Simulation summary

| Formula | Symmetry | Method | Result |
|---|---|---|---|
| LaY2Ag intermetallic | No. 123 | r²SCAN | mean Bader charge (La) -0.08 e; mean Bader charge (Y) 0.99 e; mean Bader charge (Ag) -1.80 e |
| LaYNi3 intermetallic | No. 63 | r²SCAN | states at the Fermi level 0.83 per eV per atom |